Simulation summary

* monoclinic BiYSr$_2$O$_2$Te$_3$ (space group No. 8), -1.2% biaxial strain in the (001) plane: PET-MAD-S 1.6 (machine-learned potential) strain-induced change in total energy 2.102 meV atom⁻¹, mean biaxial stress (tension positive) -1.010 GPa
* monoclinic gallium orthoniobate (space group No. 12), +1.5% biaxial strain in the (001) plane: DFT-PBEsol strain-induced change in total energy 5.186 meV atom⁻¹, mean biaxial stress (tension positive) 4.808 GPa
* monoclinic In$_6$AgCuNi$_4$ (space group No. 10), +2.4% uniaxial strain along [100]: PET-MAD-S 1.6 (machine-learned potential) strain-induced change in total energy 3.570 meV atom⁻¹, uniaxial normal stress (compression negative) 2.543 GPa
* monoclinic ordered In$_{0.75}$Ga$_{0.25}$Te$_{0.75}$Se$_{0.25}$ (space group No. 8), +1.5% uniaxial strain along [010], other dimensions held: PET-OMAD-S (machine-learned potential) strain-induced change in total energy 1.263 meV atom⁻¹, uniaxial normal stress (compression negative) 0.995 GPa